First-principles data

triclinic La5Y3O12 (lanthanum yttrium oxide) (P1), (010) surface plane by r²SCAN (remark: may be polar) → surface energy σ 1.1 J/m^2
triclinic Na2Ca6Mn8Si15H3O45B (P1), (001) surface plane by r²SCAN+U (remark: may be polar) → surface energy σ 1.0 J/m^2
hexagonal Au2Pt6CaNaB2 (P6/mmm), (10-11) surface plane by r²SCAN → surface energy σ 1.4 J/m^2
BiPt2P7F24 (R3m), (01-12) surface by r²SCAN+rVV10 → surface energy σ 0.1 J/m^2
half-Heusler PtScSb, (111) surface plane by r²SCAN (remark: may be polar) → surface energy σ 1.5 J/m^2
brannerite-type magnesium metavanadate, (11-2) surface plane by r²SCAN → surface energy σ 0.9 J/m^2
KBa4Sr3Bi3Te3 (R3), (21-31) surface by r²SCAN+rVV10 (remark: may be polar) → surface energy σ 0.7 J/m^2
marcasite-type ruthenium dinitride, (120) surface plane by r²SCAN → surface energy σ 1.4 J/m^2
orthorhombic Co4GeB (Pnma), (102) surface plane by r²SCAN → surface energy σ 1.9 J/m^2
AgInZrSe2S2 (Imma), (001) surface by r²SCAN → surface energy σ 0.4 J/m^2
monoclinic AlLiSiTe2Se2 (C2), (001) surface plane by r²SCAN+rVV10 → surface energy σ 0.5 J/m^2
tetragonal Li-Cu compound LiCu3 (I4/mmm), (001) surface plane by r²SCAN → surface energy σ 1.4 J/m^2
monoclinic Mo3AlSi2ON8H3 (Cm), (010) surface plane by r²SCAN+rVV10 → surface energy σ 3.4 J/m^2
Ir2Te3Se3 (P21), (001) surface by r²SCAN+rVV10 (remark: may be polar) → surface energy σ 0.7 J/m^2
ZnUO4 (Pbcn), (110) surface by r²SCAN → surface energy σ 0.9 J/m^2
orthorhombic Y-Mn-Al compound Y2Mn3Al9 (Cmcm), (221) surface plane by r²SCAN → surface energy σ 1.6 J/m^2
hexagonal Yb-Ag-Sn compound YbAgSn (P-6m2), (11-26) surface plane by r²SCAN → surface energy σ 0.9 J/m^2
tetragonal CsCo4Ge3 (cesium cobalt germanide) (P4/mmm), (001) surface plane by r²SCAN+rVV10 → surface energy σ 0.5 J/m^2
LaYCdSe4 (Imma), (011) surface by r²SCAN+rVV10 (remark: perhaps lowered by a distortion) → surface energy σ 0.6 J/m^2
cubic CoTa3Ge2C (Fd-3m), (110) surface plane by r²SCAN → surface energy σ 1.9 J/m^2
hexagonal Mn-Ir compound Mn3Ir (P6_3/mmc), (20-21) surface plane by r²SCAN → surface energy σ 1.9 J/m^2
monoclinic CuCdZnTe3 (copper cadmium zinc telluride) (C2/m), (601) surface plane by r²SCAN+rVV10 (remark: perhaps lowered by a distortion) → surface energy σ 0.3 J/m^2
monoclinic GeNb2Te2Se2 (P2_1/c), (100) surface plane by r²SCAN+rVV10 → surface energy σ 0.1 J/m^2
tetragonal AGSe (AgGaSe2) (P-4m2), (001) surface plane by r²SCAN+rVV10 → surface energy σ 0.5 J/m^2
orthorhombic Ti3AlN (titanium aluminum nitride) (Cmcm), (023) surface plane by r²SCAN → surface energy σ 2.2 J/m^2
orthorhombic YZnWO5 (yttrium zinc tungsten oxide) (Pbam), (010) surface plane by r²SCAN → surface energy σ 1.0 J/m^2
cubic pyrochlore calcium pyroniobate, (100) surface plane by r²SCAN → surface energy σ 1.4 J/m^2
Sc15VReRu8Pt7 (R3m), (20-25) surface by PBEsol → surface energy σ 2.1 J/m^2
Ca2TbAu2As2 (R-3m), (01-18) surface by r²SCAN → surface energy σ 0.6 J/m^2
trigonal Li2Sc2Zr5N8 (lithium scandium zirconium nitride) (P3m1), (0001) surface plane by r²SCAN → surface energy σ 0.6 J/m^2
tetragonal La12Cu11Sb16 (lanthanum copper antimonide) (P-4), (121) surface plane by r²SCAN → surface energy σ 0.9 J/m^2
rhombohedral Hf2BN (R-3m), (0001) surface plane by r²SCAN → surface energy σ 2.6 J/m^2